Simulation summary

- Au₃TaTe₄ (P-43m, #215): r²SCAN+rVV10 and r²SCAN (remark: signs depend on the cell's orientation) piezoelectric modulus d14 -9.2 pC/N
- AlNbO₄ (Pbcn, #60), hole carriers: HSE06+SOC S (900 K, doping 1e+18 cm⁻³) 802 uV/K, S (900 K, doping 1e+19 cm⁻³) 604 uV/K, S (900 K, doping 1e+20 cm⁻³) 407 uV/K, S (900 K, doping 1e+21 cm⁻³) 218 uV/K
- Sr3Al2Si2 (Immm): r2SCAN root-mean-square displacement of Sr along one axis at 0 K 0.045 Å, root-mean-square displacement of Al along one axis at 0 K 0.056 Å, root-mean-square displacement of Si along one axis at 0 K 0.057 Å
- C₁₆H₂₀FeN₁₄S₂ (P-1, #2), hole carriers: r²SCAN+SOC (remark: The holes are so heavy that they may hop rather than move in bands, which the calculation assumes) (S²σ/τ)_max at T = 300 K 0.090 ×10¹⁰ W/(m K² s), (S²σ/τ)_max at T = 600 K 0.086 ×10¹⁰ W/(m K² s), (S²σ/τ)_max at T = 900 K 0.091 ×10¹⁰ W/(m K² s)
- Mn2CrO4 (C2/c), at 600 K: r²SCAN+U cubic anharmonic force as a percentage of the harmonic force at classical thermal displacements 23, percentage share of four-phonon interactions in the scattering of heat-conducting phonons 7, Wigner coherence term as a percentage of total κ_L 7
- AlCr₃S₈Zn₂ (R-3m, #166): HSE06 ε_∞ 6.99, optical index n 2.64, birefringence Δn 0.078, R (below E_g) 0.204, electronic dipole polarizability 39.8 Å³ per formula unit
- BiSe₂Tl (R-3m, #166): r²SCAN+rVV10 formation energy relative to the convex hull 0.0 meV per atom, cohesive energy 3.08 eV/atom, D_calc 8.05 g/cm3, ΔE_f with SOC -0.404 eV/atom
- AsInS (P2₁/m, #11), 300 K: r²SCAN+rVV10 median speed of the phonons responsible for heat conduction along the hardest heat-flow direction 1.3 km/s, median τ of heat-carrying phonons along the direction of lowest κ 2.5 ps